* Cs3CoFeO5 in Pm: r2SCAN+U total magnetic moment per atom 0.00 μB per atom
* ZrGeP in P4/nmm: DFT (r2SCAN) formation energy from the elements -0.85 eV atom⁻¹